First-principles data

## monolayer of GeSe isostructural with SnS, in a form with no polar shift, on the polar form's lattice
DFT (PBEsol) results
remark: not checked against measurements
energy relative to the polar phase: 31.29 meV per 4-atom cell

## monolayer of GeS isostructural with SnS, at +1% biaxial strain, in a form with the cell's two metals shifted opposite ways, on the polar form's lattice
DFT (PBEsol) results
remark: not checked against measurements
energy relative to the polar phase: 102.82 meV per 4-atom cell

## SnS-type phase of monolayer SnS, at +2% strain along the armchair axis with the other axis held, in a form with the polar displacement turned along the zigzag axis, on the polar form's lattice
r2SCAN+rVV10 results
remark: not checked against measurements
energy relative to the polar phase: 165.21 meV per 4-atom cell